Computed values

Co-Ni-Ga compound Co2NiGa (space group #123) by SCAN -> magnetic moment 0.78 μ_B/atom
Sn3S5Se (space group Cm) by DFT-LDA -> harmonic mean of the directional hole effective masses 0.596 m_0
Ca2NiO4 (space group Fd-3m) by r2SCAN meta-GGA -> unit-cell edge length a 9.068 Å, mass per unit volume 3.614 g/cm3, ⟨dNN⟩ 1.985 Å, mean separation ⟨d⟩ between nickel and its 4 closest neighbors 1.843 Å
Br2ClHK4 (space group #10), S substituting for Cl (S_Cl), substitution level 1/4 by HISS (remark: doubtful: differences from other cells or methods may come from unequal k-meshes, smearings or other settings) -> max. atomic spin moment ms 0.856 Bohr magnetons